DFT results

r2SCAN+rVV10 shifted to the HSE06 gap gives C12H9ClMnN8 (space group P-1) a calculated excess of the optical onset over the energy gap of 0.13 eV, a direct absorption onset at α = 10 μm⁻¹ of 3.77 eV, a direct absorption coefficient at 589 nm of 0.00 per μm and a limiting efficiency of a 0.5-micrometre-thick solar cell based on the direct absorption spectrum of 4.8 %.
r2SCAN+U+rVV10 shifted to the HSE06 gap gives KCoRuCl6 (space group C2) a calculated excess of the optical onset over the energy gap of 0.12 eV, a direct absorption onset at α = 10 μm⁻¹ of 3.69 eV, a direct absorption coefficient at 589 nm of 0.049 per μm and a limiting efficiency of a 0.5-micrometre-thick solar cell based on the direct absorption spectrum of 9.9 %.
r2SCAN+rVV10 shifted to the HSE06 gap gives K2TbDyTe4 (space group P2/m) (remark: 4f levels left out) a calculated excess of the optical onset over the energy gap of 0.95 eV, a direct absorption onset at α = 10 μm⁻¹ of 2.91 eV, a direct absorption coefficient at 589 nm of 0.00 per μm and a limiting efficiency of a 0.5-micrometre-thick solar cell based on the direct absorption spectrum of 4.2 %.
r2SCAN shifted to the HSE06 gap predicts that KPuO2 (space group R-3m) has a calculated excess of the optical onset over the energy gap of 0.08 eV, a direct absorption onset at α = 10 μm⁻¹ of 2.08 eV, a direct absorption coefficient at 589 nm of 13 per μm and a limiting efficiency of a 0.5-micrometre-thick solar cell based on the direct absorption spectrum of 27.4 %.
r2SCAN shifted to the HSE06 gap gives BaRh(BO3)2 (space group R-3) a calculated excess of the optical onset over the energy gap of 0.12 eV, a direct absorption onset at α = 10 μm⁻¹ of 2.63 eV, a direct absorption coefficient at 589 nm of 6.3 per μm and a limiting efficiency of a 0.5-micrometre-thick solar cell based on the direct absorption spectrum of 25.5 %.
r2SCAN shifted to the HSE06 gap predicts that La2NHTe (space group I-4m2) has a calculated excess of the optical onset over the energy gap of 0.09 eV, a direct absorption onset at α = 10 μm⁻¹ of 3.06 eV, a direct absorption coefficient at 589 nm of 1.6 per μm and a limiting efficiency of a 0.5-micrometre-thick solar cell based on the direct absorption spectrum of 25.4 %.
r2SCAN+U shifted to the HSE06 gap predicts that La2MnFeO6 (space group P-1) has a calculated excess of the optical onset over the energy gap of 1.04 eV, a direct absorption onset at α = 10 μm⁻¹ of 2.20 eV, a direct absorption coefficient at 589 nm of 0.18 per μm and a limiting efficiency of a 0.5-micrometre-thick solar cell based on the direct absorption spectrum of 8.4 %.
r2SCAN+rVV10 shifted to the HSE06 gap gives BiScS2 (space group P1) a calculated excess of the optical onset over the energy gap of 0.60 eV, a direct absorption onset at α = 10 μm⁻¹ of 2.22 eV, a direct absorption coefficient at 589 nm of 8.7 per μm and a limiting efficiency of a 0.5-micrometre-thick solar cell based on the direct absorption spectrum of 11.8 %.
r2SCAN+U shifted to the HSE06 gap gives ZnNiSnO4 (space group Imma) a calculated excess of the optical onset over the energy gap of 1.25 eV, a direct absorption onset at α = 10 μm⁻¹ of 4.56 eV, a direct absorption coefficient at 589 nm of 0.00 per μm and a limiting efficiency of a 0.5-micrometre-thick solar cell based on the direct absorption spectrum of 0.8 %.
r2SCAN shifted to the HSE06 gap gives Sr2CuAgAs2 (space group P-6m2) a calculated excess of the optical onset over the energy gap of 0.02 eV, a direct absorption onset at α = 10 μm⁻¹ of 1.68 eV, a direct absorption coefficient at 589 nm of 12 per μm and a limiting efficiency of a 0.5-micrometre-thick solar cell based on the direct absorption spectrum of 17.2 %.
r2SCAN shifted to the HSE06 gap gives NaN3 (space group C2/m) a calculated excess of the optical onset over the energy gap of 0.67 eV, a direct absorption onset at α = 10 μm⁻¹ of 6.14 eV, a direct absorption coefficient at 589 nm of 0.00 per μm and a limiting efficiency of a 0.5-micrometre-thick solar cell based on the direct absorption spectrum of 0.0 %.
r2SCAN+U shifted to the HSE06 gap gives Sr2HfVO6 (space group C2/m) a calculated excess of the optical onset over the energy gap of 0.14 eV, a direct absorption onset at α = 10 μm⁻¹ of 4.32 eV, a direct absorption coefficient at 589 nm of 0.00 per μm and a limiting efficiency of a 0.5-micrometre-thick solar cell based on the direct absorption spectrum of 8.3 %.